Simulation summary

Formula & System & Theory & Remark & Result \\
\hline
TaN(100) (cubic, clean, distorted) & surface Ta atom (bonded to 5 N, and to C of the adsorbate; 0.7 Å below the adsorbate-free surface's top heavy atom) beside reacted SiMe3(NHSiMe3) (split into C3H10NSi (on Ta) and C3H9Si (on Ta)), adsorbed at a surface density of 0.65 × 10¹⁴ per cm² & PBEsol ΔSCF on r²SCAN+rVV10 geometries & its lab check passed, but had no case like this; the thin slab distorts; the surface is metastable, as it has a lower form; the slab is probably too thin, so it may be 0.4 eV off; other products may be lower & Ta 4f7/2 core-level shift with respect to the substrate line -0.12 eV \\
SiO$_{2}$ (amorphous, 4.1 surface OH per nm²) & Ta atom (bonded to 5 Cl, and to O of the surface) of intact adsorbed TaCl5, adsorbed at a surface density of 0.69 × 10¹⁴ per cm² & HSE06 ΔSCF on r²SCAN+rVV10 geometries & not checked against measurements; one small patch, and a learned potential made the glass; the surface is metastable, as it has a lower form; less sure for a transition metal in a compound & Ta 4f7/2 XPS peak shift in binding energy, referenced to Ta with 5 bonded Cl neighbours in TaCl$_{5}$ vapour -0.93 eV \\